Q: What does r²SCAN+D4 give for indium gallium antimonide (InGa4Sb5) in Imm2 (remark: doubtful: it includes the strain energy of another functional's geometry)?
A: The E_f is -0.20 eV/atom.